DFT results

ordered ScAl₀.₅In₀.₅O₃ in P2₁/c, No. 14 by r2SCAN0+SOC → calculated band gap 7.19 eV
Rb₂K₃AgO₂Te in Pmm2, No. 25, (100) in-plane biaxial strain of +3% by PBEsol → lowest optical phonon at the zone centre (negative if imaginary) 45.79 cm⁻¹, mean electronic relative permittivity 3.456, long-wavelength refractive index (mean over directions) 1.859
LaY₂Cd in Pmm2, No. 25 by r²SCAN (remark: without LO-TO splitting) → highest zone-center phonon 138 cm⁻¹
ZrPb₂S₅Se in P3m1, No. 156 by PET-OMat-S+D3(BJ) (machine-learned potential) → volume 23.6 Å³ per atom
Rb₂SeI₄ in I4/mmm, No. 139, at the lattice parameters of K₂SeI₄ by PBEsol → static dielectric constant 7.9
HfRhNiSn in F-43m, No. 216 by PBEsol → lattice constant a 6.330 Å, density 12.01 g/cm³, mean distance to the nearest neighbour 2.741 Å
Y₄Se₃O₄ in Amm2, No. 38 by PBEsol (remark: without LO-TO splitting) → highest zone-center phonon 523 cm⁻¹
ZrPdZnIn in Imm2, No. 44 by HSE06 → volume 17.8 Å³ per atom